Calculated properties

When the reaction N-[C3H7Cl2Si]* + MoCl5 → N-MoCl4* + [C3H7Cl2Si]Cl at a full inhibitor layer of trichloro(propyl)silane (bound by Si(nPr)Cl3 + H* → SiC3H7Cl2* + HCl; 2.6 per nm²), less one molecule per cell, on amorphous Si3N4 with 4.3 NH2 and 4.3 NH per nm² (1.16 nm² cell, gas at 10 Pa) is calculated with transition-state theory on rev-vdW-DF2//r2SCAN+rVV10 (remark: not checked against measurements; from a constrained structure, not a true saddle; its edge-sharing tetrahedra may be unusually reactive; one patch of a glass that a learned potential made; the slab has a lower form; with estimated vibrations), the log10[k(400 °C)/s⁻¹] for the adsorbed precursor state reacting is -4.2.
When hexagonal wurtzite AlN with a cation-site Zn fraction of 8.33% and an anion-site O fraction of 8.33% (stress-free, Al44Zn4N44O4 SQS supercell, one configuration) is calculated with DFT (r2SCAN) (remark: the same calculation in r2SCAN+rVV10 missed its lab check), the electromechanical coupling factor kt² is 6.1 %.
We ran RPBE//rev-vdW-DF2 on the dissociation of adsorbed SiH into adsorbed H and Si on Ru(10-15) (remark: not checked against measurements) and found that its reaction energy with each species adsorbed separately is -0.41 eV.
We ran hybrid DFT (HSE06) on Cr adatom on a freestanding h-BN monolayer (remark: such sites, shapes and spins missed their lab check) and found that its total spin moment, charge state +1 is 5 Bohr magnetons, its nearest-neighbour Cr–N distance in charge state +1 is 2.13 angstrom, its Q_B(Cr) at q = +1 is 0.86 e, its total spin moment, charge state 0 is 6 Bohr magnetons, its nearest-neighbour Cr–B distance in charge state 0 is 3.97 angstrom and its Q_B(Cr) at q = 0 is 0.03 e.
We ran rev-vdW-DF2//r2SCAN+rVV10 on the etch reaction LaF3(s) + 2 N2H4(g) → LaF3(N2H4)2(g) of LaF3 (bulk) (P-3c1) (remark: only r2SCAN+rVV10 has a lab check's verdict) and found that its ΔE_rxn per atom removed (overall reaction) is 1.99 eV.
We ran optB88-vdW//rev-vdW-DF2 on CH2CH_ads → C2H2_ads + H_ads on silicon-terminated Mo3Si(110) (remark: not checked against measurements) and found that its reaction energy with each species adsorbed separately is 0.43 eV.
When N trapped at a vacancy in Cu (Fm-3m) is calculated with PBEsol on rescaled r2SCAN geometries (remark: not checked against measurements), the log₁₀(N_vac/N_host) for a trapped N fraction of 0.5 at T = 100 °C is -6.2, the log₁₀(N_vac/N_host) for a trapped N fraction of 0.5 at T = 400 °C is -3.9 and the log₁₀(N_vac/N_host) for a trapped N fraction of 0.5 at T = 800 °C is -2.8.
We ran RPBE + Boltzmann transport with electron-phonon scattering on NiCuSb2 (P-3m1) (remark: the same calculation in r2SCAN missed its lab check on Hall coefficients for a constant mean free path) and found that its ordinary Hall coefficient R_0 at 295 K in a weak field parallel to a (negative for electron-like carriers) is -0.300 ×10⁻¹⁰ m³/C, its 295 K low-field ordinary Hall coefficient (B along c, electrons negative, holes positive) is -0.282 ×10⁻¹⁰ m³/C, its directional mean of the ordinary Hall coefficient for ω_cτ ≪ 1 at 295 K (R_H < 0 for electrons) is -0.294 ×10⁻¹⁰ m³/C and its μ_Hall (295 K, e-ph scattering only, from direction-averaged quantities) is 2.7 cm2/V·s.
When the gas-phase reaction NbHF4 → NbF3 + HF is calculated with ωB97M(2)//PBE0-D3(BJ) (remark: not checked against measurements; a ground state's spin is unsure), the reaction enthalpy at 298 K is 222.2 kJ mol⁻¹.
When oxygen vacancy with incorporated sulfur near the interface between amorphous Al2O3 and the amorphous InGaZnO4 beneath it (0.6 Å into the a-Al2O3 from interface 1) is calculated with hybrid DFT (HSE06) (remark: one site in one model; a lower structure may be missing; includes a wider rearrangement of the stack; its depth differs with its charge; not checked against measurements), the passivation reaction energy (negative if exothermic) exchanging atoms with orthorhombic S8 (Fermi level at mid-gap of amorphous InGaZnO4) is 1.09 eV and the passivation reaction energy using H2S as the source and giving off H2 (negative for exothermic), with E_F at mid-gap of amorphous InGaZnO4 is 1.51 eV.
When the reaction CH3CH2CH3* → CH3CH2CH2* + H* on Sc/Si-terminated ScSi(010) (axes c < a < b) is calculated with RPBE//rev-vdW-DF2 (remark: the program warned about an electronic state), the E_TS − E(gas-phase reactant) is 1.51 eV.
When the surface reaction SiCl2I_ads → SiClI_ads + Cl_ads on CoSi(100), Co/Si termination is calculated with RPBE//rev-vdW-DF2 (remark: not checked against measurements), the reaction energy with each species adsorbed separately is 0.21 eV.
We ran ωB97X-D3(BJ) on gaseous Mo(CF3)Cl5⁺ (doublet, rearranged, cation of: pentachloro(trifluoromethyl)molybdenum) and found that its Mo–C interatomic distance is 3.795 angstrom and its d_min(Mo–Cl) is 2.168 angstrom.
When the gas-phase dissociative electron attachment e⁻ + Sn(O)Me → SnMe⁻ + O is calculated with B2GP-PLYP-D3(BJ)//ωB97X-D3(BJ) (remark: not checked against measurements), the reaction threshold energy from thermochemistry at 0 K is 2.65 eV.
When the second transition state in the aqueous cleavage of the Si-Ge bond of Si(OSiH3)(GeH3)2-GeH3 (a cluster model of SiGe under its native oxide) by water (3 further explicit waters, in pure water, direct path with no adduct; at this point: 2 H transfers) is calculated with B3LYP-D4/C-PCM, the Si–Ge_LG distance (LG: leaving group) is 4.095 angstrom and the magnitude of the imaginary wavenumber is 1273 cm-1.
We ran rev-vdW-DF2 on MoOI3 adsorbed on O-precovered Mo(110) with 8.0 O atoms per nm² (slab cell with a surface area of 1.12 nm²) (remark: this method missed its lab check on clean surfaces; the layer rearranges into a higher form than its reference, and a lower one may exist) and found that its E_ad (negative = bound) is -4.71 eV.
We ran r2SCAN+rVV10//rev-vdW-DF2 on CHCHCHCHC on Rh(111) (remark: the same calculation in rev-vdW-DF2 missed its lab check; the slab's lower magnetic state isn't used) and found that its ΔE_f [CH4(g)/H2(g) reference] is 4.64 eV.
When a Ga atom (bonded to 4 O; 3.29 Å from the defect) at an O vacancy holding one H (charge +1; as H on metal; the missing O was bonded to 1 Ga and 2 Zn; nearest metals Ga at 1.7 Å, Zn at 1.9 Å, Zn at 2.9 Å, Ga at 3.4 Å and Zn at 3.4 Å) in amorphous InGaZnO_x (In/Ga/Zn molar ratio 1/1/4) is calculated with DFT (r2SCAN) (remark: such values missed their lab check; a learned potential made the glass), the ⁷¹Ga quadrupolar coupling constant C_Q is -9.1 MHz and the EFG tensor asymmetry is 0.84.
When the ligand transfer F* + SiBr4 → Br* + SiFBr3, which hands Br to a top Zn atom (originally bonded to 4 F and 1 O) on fluorinated wurtzite ZnO(10-10) with 11.9 F/nm² (1.34 nm² slab cell) is calculated with RPBE//r2SCAN+rVV10 (remark: not checked against measurements; the surface is metastable, as it has a lower form), the reactant adsorption energy before reaction (negative means binding) is 0.46 eV, the energy of reaction between the separated reactants and the separated products is -1.01 eV, the reaction energy to the adsorbed products, referenced to the separated reactants, excluding desorption is -0.55 eV and the energy change on desorption of the gaseous product is -0.46 eV.
When antipolar orthorhombic (Pbca) Hf0.5Zr0.5O2 with Ti on 18.8% of the cation sites (stress-free, one quasi-random Hf13Zr13Ti6O64 cell) is calculated with DFT-PBEsol (remark: not checked against measurements), the energy above the polar orthorhombic phase (Pca2_1) is -5.4 meV per formula unit.
When the band of the O-H stretch of OH bonded to two Al (the lower in wavenumber of 2 such; 4 modes per cell) at the reacting site before the step O-H* + HfI4 → O-HfI3* + HI on hydroxylated (0001) surface of α-Al2O3 at a bridging OH coverage of 15.3 nm⁻² (1.4 nm² per periodic cell) is calculated with r2SCAN+rVV10, the mean bond length ⟨r⟩ of the stretching bonds is 0.961 angstrom and the axial component of the bond's Cartesian interatomic force constant is 49.2 eV/Å².
We ran DFT (LDA) on polar orthorhombic (Pca21) Hf0.5Zr0.5O2 with Si on 3.12% of the cation sites (stress-free, one quasi-random Zr16Hf15SiO64 cell, single domain, axis 1 the long one and 3 along the polarization as counted from fluorite) (remark: not checked against measurements) and found that its piezoelectric modulus d33 is -2.6 pm/V, its piezoelectric modulus d31 is -1.1 pm/V, its piezoelectric modulus d32 is -2.4 pm/V, its piezoelectric modulus d15 is -1.3 pm/V, its piezoelectric modulus d24 is 8.7 pm/V and its effective piezoelectric coefficient d33,f of a clamped film along c is -3.88 pm/V.
We ran B2GP-PLYP-D3(BJ)//ωB97X-D3(BJ) on the gas-phase dissociative electron attachment e⁻ + SeH(iPr) → Se(iPr)⁻ + H (remark: not checked against measurements) and found that its reaction threshold energy from thermochemistry at 0 K is 1.32 eV.
We ran ωB97M-V/C-PCM//B3LYP-D4 on Ge-Cl cleavage by H2O(l) in Ge(OH)3-Cl (+3 explicit H2O, pure H2O, associative) (remark: this method missed its lab check; in ωB97M-V/SMD it lies below a neighboring minimum, so is no barrier from that side) and found that its ΔG‡(TS2, H transfer) measured from the separated reactants at 25 °C is 11.6 kJ mol⁻¹.